- Fdd2 Ba3P4(010) on R-3m Sr2NI(0001): r2SCAN+rVV10 work of separation (WoS) 0.289 J/m^2, shortest interfacial contact distance 3.39 angstrom, interface dipole Δ -0.687 eV
- Ga$_{0.6875}$In$_{0.3125}$As–GaP$_{0.875}$As$_{0.125}$ heterointerface on a (001) GaAs substrate: HSE06+SOC barrier height for electrons going from the first layer to the second layer 0.370 eV, barrier height for holes going from the first layer to the second layer 0.367 eV, calculated bandgap of the first layer 0.878 eV, calculated bandgap of the second layer 1.61 eV
- ZnTe–AlSb heterointerface on a (110) AlSb substrate: HSE06+SOC barrier height for holes going from the first layer to the second layer -0.376 eV, calculated bandgap of the first layer 1.84 eV, calculated bandgap of the second layer 1.54 eV
- Sc (10$\bar{1}$0) contact to GaTe monolayer: r2SCAN+rVV10 with HSE06 band edges (remark: the sheet didn't stay whole; this method failed a lab check: a barrier's change between two contacts, against spectra) Schottky barrier to the conduction band 1.16 eV, Schottky barrier to the valence band 0.960 eV